Computed values

triclinic Cs₂F₇Hg₂ (space group #2) | r²SCAN | hole mass along the a-axis 1.1 m₀ | effective mass of holes at an angle of 17° to [011̄] 7.9 m₀ | mh* (20° from c*) 22 m₀